Rh2BaGe4S6 (No. 61), sulfur-site phosphorus, 8c site (0.13, 0.22, 0.88), most favorable growth conditions for this defect; r²SCAN with HSE06 band edges; formation energy with Fermi level at valence band top (charge -1): 1.78 eV
Ga7AlSb8 (F-43m), Al vacancy, in the growth that favours it most; r²SCAN+rVV10 with HSE06 band edges (remark: further charges may be stable); formation energy with Fermi level at valence band top (charge 0): 2.78 eV; formation energy with Fermi level at valence band top (charge -1): 2.79 eV; formation energy with Fermi level at valence band top (charge -2): 2.87 eV; formation energy with Fermi level at valence band top (charge -3): 3.04 eV